Calculated properties

InVTe4 (space group P21/m), no spin
functional: LAK
remark: doubtful: it includes the strain energy of another functional's geometry
energy relative to the ferromagnetic start: 518.3 meV per V atom

tetragonal perovskite PbVO$_3$, nonmagnetic calculation
functional: optB86b-vdW
remark: doubtful: it includes the strain energy of another functional's geometry
energy relative to the ferromagnetic start: -235.6 meV per V atom